Computed values

formula	system	functional	remark	result
the aqueous oxidation of the Si-Ge bond of Si(GeH3)(SiH3)(OH)-GeH3 (a cluster model of SiGe) by peracetic acid	3 further explicit waters, etchant at 1 mol/L, multistep oxidation	ωB97M-V/SMD//B3LYP-D4	this method missed its lab check	Gibbs energy of the reactant complex relative to the separated reactants (25 °C) 19.0 kJ/mol; Gibbs energy of the first transition state relative to the separated reactants (Si-O forms and 2 H transfers, 25 °C) 78.4 kJ/mol; Gibbs energy of the intermediate relative to the separated reactants (adduct, 25 °C) 74.1 kJ/mol; Gibbs energy of the second transition state relative to the separated reactants (Ge-O forms, Si-Ge breaks and O-O breaks, 25 °C) 87.5 kJ/mol
Si-Si bond-cleavage reaction of Si(OH)$_{3}$-SiH$_{2}$PH$_{2}$ with OH⁻ in aqueous medium (P-doped Si cluster model)	explicit solvation by 3 further H2O, 1 mol dm⁻³ etchant, by an associative mechanism	ωB97M-V/C-PCM//B3LYP-D4	this method missed its lab check	Gibbs energy of the reactant complex relative to the separated reactants (25 °C) -23.2 kJ/mol; Gibbs energy of the first transition state relative to the separated reactants (Si-O forms and H transfer, 25 °C) 27.5 kJ/mol; Gibbs energy of the first intermediate relative to the separated reactants (adduct, 25 °C) 9.8 kJ/mol; Gibbs energy of the second intermediate relative to the separated reactants (with the bond broken and a new group on the center, 25 °C) -39.9 kJ/mol; Gibbs energy of the third transition state relative to the separated reactants (H transfer, 25 °C) -25.2 kJ/mol; Gibbs energy of the product complex relative to the separated reactants (25 °C) -119.8 kJ/mol
reaction in which H$_{2}$SO$_{5}$ in water oxidizes the silicon–germanium bond of the SiGe model cluster Si(OH)$_{3}$-GeH$_{3}$	3 additional explicit water molecules, 1 M preassociated etchant, stepwise oxidation	ωB97M-V/SMD//B3LYP-D4	this method missed its lab check	Gibbs energy of the reactant complex relative to the separated reactants (25 °C) 15.6 kJ/mol; Gibbs energy of the first transition state relative to the separated reactants (Si-O forms and 2 H transfers, 25 °C) 59.3 kJ/mol; Gibbs energy of the intermediate relative to the separated reactants (adduct, 25 °C) 51.0 kJ/mol; Gibbs energy of the second transition state relative to the separated reactants (Ge-O forms, Si-Ge breaks, O-O breaks and 2 H transfers, 25 °C) 84.2 kJ/mol; Gibbs energy of the product complex relative to the separated reactants (25 °C) -471.9 kJ/mol
HF$_{2}$⁻-induced splitting of Hf(OH)$_{3}$-OHf(OH)$_{3}$ (HfO$_{2}$ model cluster) at its Hf–O bond under aqueous conditions	3 additional explicit H₂O, etchant at 1 mol L⁻¹, path starting with binding of the new group at the metal center	ωB97M-V/C-PCM//B3LYP-D4	this method missed its lab check; includes the metal's uptake of water; the metal may hold too few waters; forms with a further bridge, which can be much lower, were left out	Gibbs energy of the reactant complex relative to the separated reactants (25 °C) -135.5 kJ/mol; Gibbs energy of the first transition state relative to the separated reactants (Hf-F forms and H transfer, 25 °C) -119.9 kJ/mol; Gibbs energy of the first intermediate relative to the separated reactants (with the bond whole and a new group other than water on the metal, 25 °C) -201.7 kJ/mol; Gibbs energy of the second transition state relative to the separated reactants (Hf-F forms, 25 °C) -168.4 kJ/mol; Gibbs energy of the second intermediate relative to the separated reactants (with the bond whole and a new group other than water on the metal, 25 °C) -238.5 kJ/mol; Gibbs energy of the third transition state relative to the separated reactants (Hf-O breaks, 25 °C) -170.2 kJ/mol
F⁻ attack on a Si(OH)$_{3}$-OSi(OH)$_{2}$F cluster representing SiO$_{2}$ with Si–O bond rupture in aqueous medium	explicit solvation by 3 further H2O, 1 mol dm⁻³ etchant, by an associative mechanism	r2SCAN-D4/SMD//B3LYP-D4	this method missed its lab check	Gibbs energy of the reactant complex relative to the separated reactants (25 °C) -19.9 kJ/mol; Gibbs energy of the first transition state relative to the separated reactants (Si-F forms, 25 °C) 22.5 kJ/mol; Gibbs energy of the intermediate relative to the separated reactants (adduct, 25 °C) -0.9 kJ/mol; Gibbs energy of the second transition state relative to the separated reactants (Si-O breaks, 25 °C) 33.4 kJ/mol; Gibbs energy of the product complex relative to the separated reactants (25 °C) 5.8 kJ/mol
HF-induced splitting of the Si–N bond in a water-solvated silicon nitride cluster (Si(OH)$_{3}$-NHSi(NH$_{2}$)$_{3}$)	explicit solvation by 3 further H2O, 1 mol dm⁻³ etchant, by an associative mechanism	r2SCAN-D4/SMD//B3LYP-D4	this method missed its lab check	Gibbs energy of the reactant complex relative to the separated reactants (25 °C) -20.8 kJ/mol; Gibbs energy of the first transition state relative to the separated reactants (Si-F forms, 25 °C) 27.6 kJ/mol; Gibbs energy of the intermediate relative to the separated reactants (adduct, 25 °C) -14.8 kJ/mol; Gibbs energy of the second transition state relative to the separated reactants (Si-N breaks, 25 °C) -12.5 kJ/mol; Gibbs energy of the product complex relative to the separated reactants (25 °C) -42.4 kJ/mol
breaking of the Si-Si bond in SiH(NH$_{2}$)$_{2}$-SiH$_{3}$ by HF in water (silicon-rich nitride modelled as a cluster)	explicit solvation by 3 further H2O, 1 mol dm⁻³ etchant, by an associative mechanism	LC-ωPBE-D3(BJ)/SMD//B3LYP-D4	this method missed its lab check	Gibbs energy of the reactant complex relative to the separated reactants (25 °C) 1.7 kJ/mol; Gibbs energy of the first transition state relative to the separated reactants (Si-F forms, 25 °C) 7.0 kJ/mol; Gibbs energy of the first intermediate relative to the separated reactants (adduct, 25 °C) -44.2 kJ/mol; Gibbs energy of the second intermediate relative to the separated reactants (adduct, 25 °C) 5.4 kJ/mol; Gibbs energy of the third transition state relative to the separated reactants (Si-O forms, 25 °C) 17.0 kJ/mol; Gibbs energy of the third intermediate relative to the separated reactants (adduct, 25 °C) -65.6 kJ/mol
the aqueous cleavage of the Si-N bond of Si(NH2)2(OH)-NHSiH3 (a cluster model of silicon nitride) by H3PO4	no further explicit waters, etchant at 1 mol/L, associative path	r2SCAN-D4/SMD//B3LYP-D4	this method missed its lab check	Gibbs energy of the reactant complex relative to the separated reactants (25 °C) -35.9 kJ/mol; Gibbs energy of the first transition state relative to the separated reactants (Si-O forms and H transfer, 25 °C) -12.1 kJ/mol; Gibbs energy of the first intermediate relative to the separated reactants (adduct, 25 °C) -81.4 kJ/mol; Gibbs energy of the second intermediate relative to the separated reactants (adduct, 25 °C) -49.6 kJ/mol; Gibbs energy of the third transition state relative to the separated reactants (H transfer, 25 °C) -47.6 kJ/mol; Gibbs energy of the third intermediate relative to the separated reactants (adduct, 25 °C) -61.2 kJ/mol
Si-N cleavage reaction in silicon nitride wet etching by aqueous OH⁻ (model cluster Si(OH)$_{3}$-NHSiH$_{3}$)	no extra explicit H2O, [etchant] = 1 M, associative mechanism	DLPNO-CCSD(T)/CBS//B3LYP-D4 plus ωB97M-V/SMD solvation	this method missed its lab check; with so few waters the separated reactants lie too high, so the etchant seems too reactive	Gibbs energy of the reactant complex relative to the separated reactants (25 °C) -52.3 kJ/mol; Gibbs energy of the first transition state relative to the separated reactants (Si-O forms, 25 °C) 7.2 kJ/mol; Gibbs energy of the intermediate relative to the separated reactants (adduct, 25 °C) -35.6 kJ/mol; Gibbs energy of the second transition state relative to the separated reactants (Si-N breaks and H transfer, 25 °C) 18.8 kJ/mol; Gibbs energy of the product complex relative to the separated reactants (25 °C) -61.8 kJ/mol
the aqueous cleavage of the Si-Ge bond of SiH3-GeH3 (a cluster model of SiGe) by F⁻ with NH4⁺	3 further explicit waters, etchant at 1 mol/L, its parts already together, associative path	PBE0-D3(BJ)/SMD//B3LYP-D4	this method missed its lab check	Gibbs energy of the reactant complex relative to the separated reactants (25 °C) 29.3 kJ/mol; Gibbs energy of the first transition state relative to the separated reactants (Si-F forms, 25 °C) 67.2 kJ/mol; Gibbs energy of the first intermediate relative to the separated reactants (adduct, 25 °C) 48.9 kJ/mol; Gibbs energy of the second intermediate relative to the separated reactants (with the bond broken and a new group on the center, 25 °C) 69.7 kJ/mol; Gibbs energy of the third intermediate relative to the separated reactants (with the bond broken and a new group on the center, 25 °C) 74.8 kJ/mol; Gibbs energy of the fourth transition state relative to the separated reactants (H transfer, 25 °C) 80.2 kJ/mol
Si-C bond rupture in the Si(OH)$_{3}$-C$_{6}$H$_{5}$ model cluster by HF(aq), representing a pristine or plasma-processed low-k film	3 extra explicit H2O, [etchant] = 1 M, direct route, no adduct	r2SCAN-D4/SMD//B3LYP-D4	this method missed its lab check	Gibbs energy of the reactant complex relative to the separated reactants (25 °C) 5.5 kJ/mol; Gibbs energy of the first transition state relative to the separated reactants (H transfer, 25 °C) 101.7 kJ/mol; Gibbs energy of the intermediate relative to the separated reactants (with the bond whole, 25 °C) 84.6 kJ/mol; Gibbs energy of the second transition state relative to the separated reactants (Si-F forms and Si-C breaks, 25 °C) 109.0 kJ/mol; Gibbs energy of the product complex relative to the separated reactants (25 °C) -103.2 kJ/mol
neutral Ge–Si bond hydrolysis in GeH$_{2}$(SiH$_{3}$)–SiH$_{3}$ (SiGe cluster model) in water	1 additional explicit water molecule(s), neat water, direct mechanism without adduct	DLPNO-CCSD(T)/CBS//B3LYP-D4 plus ωB97M-V/SMD solvation	this method missed its lab check	Gibbs energy of the reactant complex relative to the separated reactants (25 °C) 19.6 kJ/mol; Gibbs energy of the transition state relative to the separated reactants (Ge-O forms, Ge-Si breaks and H transfer, 25 °C) 224.3 kJ/mol; Gibbs energy of the product complex relative to the separated reactants (25 °C) 35.5 kJ/mol
reaction of Si(NH$_{2}$)$_{2}$(OH)-N(SiH$_{3}$)$_{2}$ (Si3N4 cluster model) with two HF in water to break the Si–N bond	1 M pre-complexed etchant, +3 explicit H2O, associative route	r2SCAN-D4/SMD//B3LYP-D4	this method missed its lab check	Gibbs energy of the reactant complex relative to the separated reactants (25 °C) -10.2 kJ/mol; Gibbs energy of the first transition state relative to the separated reactants (Si-F forms and H transfer, 25 °C) 8.2 kJ/mol; Gibbs energy of the first intermediate relative to the separated reactants (adduct, 25 °C) -37.3 kJ/mol; Gibbs energy of the second transition state relative to the separated reactants (2 H transfers, 25 °C) -32.8 kJ/mol; Gibbs energy of the second intermediate relative to the separated reactants (adduct, 25 °C) -76.5 kJ/mol; Gibbs energy of the third transition state relative to the separated reactants (Si-F forms, 25 °C) -54.2 kJ/mol
the aqueous cleavage of the Si-Si bond of Si(SiH3)(OH)2-SiH3 (a cluster model of silicon) by water	6 further explicit waters, in pure water, associative path	ωB97M-V/SMD//B3LYP-D4	this method missed its lab check	Gibbs energy of the reactant complex relative to the separated reactants (25 °C) 9.7 kJ/mol; Gibbs energy of the first intermediate relative to the separated reactants (adduct, 25 °C) 77.3 kJ/mol; Gibbs energy of the second transition state relative to the separated reactants (Si-Si breaks, 25 °C) 83.0 kJ/mol; Gibbs energy of the second intermediate relative to the separated reactants (with the bond broken and a new group on the center, 25 °C) 62.0 kJ/mol; Gibbs energy of the third transition state relative to the separated reactants (H transfer, 25 °C) 62.6 kJ/mol; Gibbs energy of the product complex relative to the separated reactants (25 °C) -101.1 kJ/mol
the aqueous cleavage of the Ge-O bond of GeF3-OSi(OH)3 (a cluster model of a silicate of Ge) by HF with H3O⁺	3 further explicit waters, etchant at 1 mol/L, its parts already together, associative path	LC-ωPBE-D3(BJ)/SMD//B3LYP-D4	this method missed its lab check	Gibbs energy of the reactant complex relative to the separated reactants (25 °C) 23.1 kJ/mol; Gibbs energy of the first intermediate relative to the separated reactants (adduct, 25 °C) -13.1 kJ/mol; Gibbs energy of the second transition state relative to the separated reactants (Ge-O forms, 25 °C) 7.7 kJ/mol; Gibbs energy of the second intermediate relative to the separated reactants (adduct, 25 °C) -17.5 kJ/mol; Gibbs energy of the third transition state relative to the separated reactants (H transfer, 25 °C) -15.3 kJ/mol; Gibbs energy of the third intermediate relative to the separated reactants (adduct, 25 °C) -20.3 kJ/mol
HF + H$_{3}$PO$_{4}$ attack on the B-O bond of the borosilicate glass cluster B(OH)F-OSi(OH)$_{3}$, aqueous phase	1 M pre-complexed etchant, +3 explicit H2O, associative route	ωB97M-V/SMD//B3LYP-D4	this method missed its lab check	Gibbs energy of the reactant complex relative to the separated reactants (25 °C) 18.0 kJ/mol; Gibbs energy of the first transition state relative to the separated reactants (B-F forms and H transfer, 25 °C) 33.6 kJ/mol; Gibbs energy of the first intermediate relative to the separated reactants (adduct, 25 °C) -6.4 kJ/mol; Gibbs energy of the second transition state relative to the separated reactants (2 H transfers, 25 °C) 10.7 kJ/mol; Gibbs energy of the second intermediate relative to the separated reactants (adduct, 25 °C) -20.1 kJ/mol; Gibbs energy of the product complex relative to the separated reactants (25 °C) -15.7 kJ/mol
HF attack on a SiF$_{3}$-N(CH$_{3}$)$_{2}$ cluster representing SiCN with Si–N bond rupture in aqueous medium	explicit solvation by 3 further H2O, 1 mol dm⁻³ etchant, by an associative mechanism	LC-ωPBE-D3(BJ)/SMD//B3LYP-D4	this method missed its lab check	Gibbs energy of the reactant complex relative to the separated reactants (25 °C) 31.9 kJ/mol; Gibbs energy of the first transition state relative to the separated reactants (Si-F forms and H transfer, 25 °C) 51.3 kJ/mol; Gibbs energy of the first intermediate relative to the separated reactants (adduct, 25 °C) 15.7 kJ/mol; Gibbs energy of the second intermediate relative to the separated reactants (adduct, 25 °C) -61.3 kJ/mol; Gibbs energy of the third transition state relative to the separated reactants (Si-O forms, 25 °C) -45.6 kJ/mol; Gibbs energy of the third intermediate relative to the separated reactants (adduct, 25 °C) -81.0 kJ/mol
the aqueous cleavage of the Ga-Sb bond of GaCl2(H2O)-SbH2 (a cluster model of GaSb) by H3PO4	3 further explicit waters, etchant at 1 mol/L, a path on which the metal first binds the new group	PBE0-D3(BJ)/SMD//B3LYP-D4	this method missed its lab check; includes the metal's uptake of water; the metal may hold too few waters	Gibbs energy of the reactant complex relative to the separated reactants (25 °C) -0.3 kJ/mol; Gibbs energy of the first transition state relative to the separated reactants (Ga-O forms, Ga-O breaks and 2 H transfers, 25 °C) 27.4 kJ/mol; Gibbs energy of the first intermediate relative to the separated reactants (with the bond whole and a new group other than water on the metal, 25 °C) -25.8 kJ/mol; Gibbs energy of the second transition state relative to the separated reactants (2 H transfers, 25 °C) 57.1 kJ/mol; Gibbs energy of the second intermediate relative to the separated reactants (with the bond whole and a new group other than water on the metal, 25 °C) 25.4 kJ/mol; Gibbs energy of the third transition state relative to the separated reactants (Ga-O forms and Ga-Sb breaks, 25 °C) 52.2 kJ/mol
the aqueous cleavage of the Zr-O bond of Zr(OH)2F-OZr(OH)3 (a cluster model of ZrO2) by HF with H3O⁺	3 further explicit waters, etchant at 1 mol/L, its parts already together, a path on which the metal first binds the new group	ωB97M-V/C-PCM//B3LYP-D4	this method missed its lab check; includes the metal's uptake of water; the metal may hold too few waters; forms with a further bridge, which can be much lower, were left out	Gibbs energy of the reactant complex relative to the separated reactants (25 °C) -179.2 kJ/mol; Gibbs energy of the first transition state relative to the separated reactants (Zr-F forms, 25 °C) -152.9 kJ/mol; Gibbs energy of the second transition state relative to the separated reactants (2 H transfers, 25 °C) -185.8 kJ/mol; Gibbs energy of the third transition state relative to the separated reactants (Zr-O breaks, 25 °C) -177.0 kJ/mol
HF attack on a Ge(OH)F$_{2}$-SiH$_{3}$ cluster representing SiGe with Ge–Si bond rupture in aqueous medium	explicit solvation by 3 further H2O, 1 mol dm⁻³ etchant, by an associative mechanism	ωB97M-V/SMD//B3LYP-D4	this method missed its lab check	Gibbs energy of the reactant complex relative to the separated reactants (25 °C) 25.9 kJ/mol; Gibbs energy of the intermediate relative to the separated reactants (adduct, 25 °C) 18.5 kJ/mol; Gibbs energy of the second transition state relative to the separated reactants (Ge-Si breaks and H transfer, 25 °C) 193.7 kJ/mol; Gibbs energy of the product complex relative to the separated reactants (25 °C) 3.2 kJ/mol
the aqueous oxidation of the Ga-N bond of GaCl2(H2O)-NH2 (a cluster model of GaN) by Br2	3 further explicit waters, etchant at 1 mol/L, multistep oxidation	ωB97M-V/SMD//B3LYP-D4	this method missed its lab check; includes the metal's uptake of water; the metal may hold too few waters	Gibbs energy of the reactant complex relative to the separated reactants (25 °C) 28.7 kJ/mol; Gibbs energy of the first intermediate relative to the separated reactants (with the bond whole and no new group other than water on the metal, 25 °C) 47.5 kJ/mol; Gibbs energy of the second intermediate relative to the separated reactants (with the bond whole and no new group other than water on the metal after the oxidant has split, 25 °C) 24.3 kJ/mol; Gibbs energy of the third transition state relative to the separated reactants (Ga-Br forms, 25 °C) 45.4 kJ/mol; Gibbs energy of the third intermediate relative to the separated reactants (with the bond whole and a new group other than water on the metal after the oxidant has split, 25 °C) 26.4 kJ/mol; Gibbs energy of the product complex relative to the separated reactants (25 °C) 22.7 kJ/mol
the aqueous cleavage of the Si-N bond of SiCl(OH)2-NHSiH3 (a cluster model of nitride with leftover Cl) by HO2⁻ (keeping its O-O bond)	3 further explicit waters, etchant at 1 mol/L, associative path	r2SCAN-D4/SMD//B3LYP-D4	this method missed its lab check	Gibbs energy of the reactant complex relative to the separated reactants (25 °C) -30.3 kJ/mol; Gibbs energy of the first transition state relative to the separated reactants (Si-O forms, 25 °C) 12.0 kJ/mol; Gibbs energy of the first intermediate relative to the separated reactants (adduct, 25 °C) -30.2 kJ/mol; Gibbs energy of the second transition state relative to the separated reactants (H transfer, 25 °C) 16.2 kJ/mol; Gibbs energy of the second intermediate relative to the separated reactants (adduct, 25 °C) -6.4 kJ/mol; Gibbs energy of the third transition state relative to the separated reactants (H transfer, 25 °C) 10.3 kJ/mol
cleavage of the Zr–O bond by H$_{2}$O$_{2}$ (O–O bond retained) in water for the Zr(OH)F$_{2}$-OZr(OH)$_{3}$ cluster model of ZrO$_{2}$	3 additional explicit H₂O, etchant at 1 mol L⁻¹, path starting with binding of the new group at the metal center	LC-ωPBE-D3(BJ)/SMD//B3LYP-D4	this method missed its lab check; includes the metal's uptake of water; the metal may hold too few waters; forms with a further bridge, which can be much lower, were left out	Gibbs energy of the reactant complex relative to the separated reactants (25 °C) -76.6 kJ/mol; Gibbs energy of the first transition state relative to the separated reactants (Zr-O forms, 25 °C) -55.9 kJ/mol; Gibbs energy of the first intermediate relative to the separated reactants (with the bond whole and a new group other than water on the metal, 25 °C) -84.0 kJ/mol; Gibbs energy of the second intermediate relative to the separated reactants (with the bond whole and a new group other than water on the metal, 25 °C) -101.2 kJ/mol; Gibbs energy of the third transition state relative to the separated reactants (2 H transfers, 25 °C) -52.4 kJ/mol; Gibbs energy of the third intermediate relative to the separated reactants (with the bond whole and a new group other than water on the metal, 25 °C) -118.9 kJ/mol
HF$_{2}$⁻-induced splitting of SiH$_{2}$(GeH$_{3}$)-OH (SiGe model cluster) at its Si–O bond under aqueous conditions	explicit solvation by 3 further H2O, 1 mol dm⁻³ etchant, by an associative mechanism	ωB97M-V/C-PCM//B3LYP-D4	this method missed its lab check	Gibbs energy of the reactant complex relative to the separated reactants (25 °C) 21.3 kJ/mol; Gibbs energy of the first intermediate relative to the separated reactants (adduct, 25 °C) 28.3 kJ/mol; Gibbs energy of the second transition state relative to the separated reactants (2 H transfers, 25 °C) 42.6 kJ/mol; Gibbs energy of the second intermediate relative to the separated reactants (adduct, 25 °C) 19.6 kJ/mol; Gibbs energy of the product complex relative to the separated reactants (25 °C) -5.1 kJ/mol
H$_{3}$PO$_{4}$ attack on a SiH(GeH$_{3}$)$_{2}$-OH cluster representing SiGe with Si–O bond rupture in aqueous medium	3 extra explicit H2O, [etchant] = 1 M, direct route, no adduct	LC-ωPBE-D3(BJ)/SMD//B3LYP-D4	this method missed its lab check	Gibbs energy of the reactant complex relative to the separated reactants (25 °C) 15.7 kJ/mol; Gibbs energy of the transition state relative to the separated reactants (Si-O forms, Si-O breaks and H transfer, 25 °C) 53.3 kJ/mol; Gibbs energy of the product complex relative to the separated reactants (25 °C) 2.6 kJ/mol
SiF$_{3}$–NHSi(CH$_{3}$)$_{3}$ + H$_{3}$O⁺(aq) (Si–N acid hydrolysis, SiCN cluster model)	explicit solvation by 3 further H2O, 1 mol dm⁻³ etchant, by an associative mechanism	ωB97M-V/C-PCM//B3LYP-D4	this method missed its lab check; probably too high, as the hydronium must stay beside the bond	Gibbs energy of the reactant complex relative to the separated reactants (25 °C) 42.1 kJ/mol; Gibbs energy of the first intermediate relative to the separated reactants (adduct, 25 °C) 65.7 kJ/mol; Gibbs energy of the second intermediate relative to the separated reactants (adduct, 25 °C) 15.7 kJ/mol; Gibbs energy of the third transition state relative to the separated reactants (H transfer, 25 °C) 17.4 kJ/mol; Gibbs energy of the third intermediate relative to the separated reactants (adduct, 25 °C) 11.6 kJ/mol; Gibbs energy of the fourth transition state relative to the separated reactants (Si-N breaks and H transfer, 25 °C) 47.6 kJ/mol
Si–Si bond rupture in aqueous medium with HF as the etching species (silicon represented by the cluster SiF$_{3}$–Si(OH)$_{3}$)	explicit solvation by 3 further H2O, 1 mol dm⁻³ etchant, by an associative mechanism	PBE0-D3(BJ)/SMD//B3LYP-D4	this method missed its lab check	Gibbs energy of the reactant complex relative to the separated reactants (25 °C) 16.2 kJ/mol; Gibbs energy of the first transition state relative to the separated reactants (Si-F forms, Si-O forms and H transfer, 25 °C) 54.6 kJ/mol; Gibbs energy of the first intermediate relative to the separated reactants (adduct, 25 °C) 26.3 kJ/mol; Gibbs energy of the second transition state relative to the separated reactants (Si-Si breaks and H transfer, 25 °C) 99.7 kJ/mol; Gibbs energy of the second intermediate relative to the separated reactants (with the bond broken and a new group on the center, 25 °C) 78.5 kJ/mol; Gibbs energy of the product complex relative to the separated reactants (25 °C) -106.6 kJ/mol
HF-induced Ge–N bond rupture in the oxidized germanium nitride surface model GeF$_{3}$-NHGe(OH)$_{3}$ under aqueous conditions	explicit solvation by 3 further H2O, 1 mol dm⁻³ etchant, by an associative mechanism	ωB97M-V/SMD//B3LYP-D4	this method missed its lab check	Gibbs energy of the reactant complex relative to the separated reactants (25 °C) 21.8 kJ/mol; Gibbs energy of the first transition state relative to the separated reactants (Ge-O forms and H transfer, 25 °C) 27.1 kJ/mol; Gibbs energy of the first intermediate relative to the separated reactants (adduct, 25 °C) -2.8 kJ/mol; Gibbs energy of the second intermediate relative to the separated reactants (adduct, 25 °C) 15.2 kJ/mol; Gibbs energy of the third intermediate relative to the separated reactants (adduct, 25 °C) -17.9 kJ/mol; Gibbs energy of the fourth transition state relative to the separated reactants (Ge-F forms and H transfer, 25 °C) -11.3 kJ/mol
aqueous-phase Si–O bond scission via O-attack of NH$_{2}$OH on the SiO$_{2}$ model cluster Si(OSiH$_{3}$)$_{2}$F-OSiH$_{3}$	explicit solvation by 3 further H2O, 1 mol dm⁻³ etchant, by an associative mechanism	r2SCAN-D4/SMD//B3LYP-D4	this method missed its lab check	Gibbs energy of the reactant complex relative to the separated reactants (25 °C) 23.8 kJ/mol; Gibbs energy of the first transition state relative to the separated reactants (Si-O forms, 25 °C) 39.3 kJ/mol; Gibbs energy of the first intermediate relative to the separated reactants (adduct, 25 °C) 11.4 kJ/mol; Gibbs energy of the second intermediate relative to the separated reactants (adduct, 25 °C) 67.2 kJ/mol; Gibbs energy of the product complex relative to the separated reactants (25 °C) 20.2 kJ/mol
aqueous Ta–N bond cleavage by H$_{2}$O$_{2}$ (O–O bond intact) in the TaO(OH)$_{2}$-NHTaO(OH)$_{2}$ cluster model of an oxidized tantalum nitride surface	3 additional explicit H₂O, etchant at 1 mol L⁻¹, path starting with binding of the new group at the metal center	PBE0-D3(BJ)/SMD//B3LYP-D4	this method missed its lab check; includes the metal's uptake of water; the metal may hold too few waters; forms with a further bridge, which can be much lower, were left out	Gibbs energy of the reactant complex relative to the separated reactants (25 °C) -83.9 kJ/mol; Gibbs energy of the first transition state relative to the separated reactants (Ta-O forms, 25 °C) -74.6 kJ/mol; Gibbs energy of the first intermediate relative to the separated reactants (with the bond whole and a new group other than water on the metal, 25 °C) -86.5 kJ/mol; Gibbs energy of the second intermediate relative to the separated reactants (with the bond whole and a new group other than water on the metal, 25 °C) -86.9 kJ/mol
aqueous-phase oxidation of the Ge-Ge bond of Ge(OH)$_{3}$-GeH$_{3}$ (Ge cluster model) by H$_{2}$O$_{2}$ + NH$_{3}$	3 additional explicit water molecules, 1 M preassociated etchant, stepwise oxidation	PBE0-D3(BJ)/SMD//B3LYP-D4	this method missed its lab check	Gibbs energy of the reactant complex relative to the separated reactants (25 °C) 19.0 kJ/mol; Gibbs energy of the first transition state relative to the separated reactants (Ge-O forms and H transfer, 25 °C) 41.8 kJ/mol; Gibbs energy of the intermediate relative to the separated reactants (adduct, 25 °C) 38.4 kJ/mol; Gibbs energy of the second transition state relative to the separated reactants (Ge-O forms, Ge-Ge breaks, O-O breaks and 2 H transfers, 25 °C) 87.4 kJ/mol; Gibbs energy of the product complex relative to the separated reactants (25 °C) -328.1 kJ/mol
HF attack on a Ge(SiH$_{3}$)$_{3}$-OH cluster representing SiGe with Ge–O bond rupture in aqueous medium	3 extra explicit H2O, [etchant] = 1 M, direct route, no adduct	r2SCAN-D4/SMD//B3LYP-D4	this method missed its lab check	Gibbs energy of the reactant complex relative to the separated reactants (25 °C) 14.4 kJ/mol; Gibbs energy of the transition state relative to the separated reactants (Ge-F forms, Ge-O breaks and 4 H transfers, 25 °C) 60.8 kJ/mol; Gibbs energy of the product complex relative to the separated reactants (25 °C) 8.9 kJ/mol